Calculated properties

## a-InGaZnO4 cooled at a rate of 3 × 10¹² K/s, In atom (bonded to 5 O; 3.87 Å from the defect) at interstitial H (charge +1; as a hydroxyl; nearest metals Zn at 2.3 Å, In at 2.7 Å, In at 2.7 Å, In at 2.8 Å and Zn at 3.0 Å)
LAK on r2SCAN geometries results
remark: such values missed their lab check, which had only other elements; a learned potential made the glass
nuclear quadrupole interaction constant C_Q(¹¹⁵In): -319 MHz